DFT results

Cu2Lu2STe3 (C2)
functional: r2SCAN
⟨d<sub>NN</sub>⟩ (Lu site, 4-fold coordination): 2.885 angstrom